Formula & Symmetry & Theory & Result \\
\hline
Rb2Eu2SbAs & P4mm & r2SCAN+rVV10 & electron mass (in the ab plane) 1.3 m_e; electron mass (along c) 1.0 m_e \\
Ca2RhIn6 & P-3m1 & r2SCAN & field gradient Vzz (Ca) 1.12 ×10²¹ V/m²; field gradient's asymmetry (Ca) 0.00; quadrupole coupling size (Ca) 1.11 MHz; highest NQR line (Ca) 0.237 MHz; field gradient Vzz (Rh) -1.74 ×10²¹ V/m²; field gradient's asymmetry (Rh) 0.00 \\
La8P3Te3S & R-3m & r2SCAN+rVV10 & field gradient Vzz (P) 0.36 ×10²¹ V/m²; field gradient's asymmetry (P) 0.96; field gradient Vzz (Te) -1.69 ×10²¹ V/m²; field gradient's asymmetry (Te) 0.08; field gradient Vzz (S) -0.12 ×10²¹ V/m²; field gradient's asymmetry (S) 0.00 \\
SrAs₂ & P2₁/m & r2SCAN+rVV10 & field gradient Vzz (Sr) -1.39 ×10²¹ V/m²; field gradient's asymmetry (Sr) 0.88; quadrupole coupling size (Sr) 10.3 MHz; highest NQR line (Sr) 1.60 MHz \\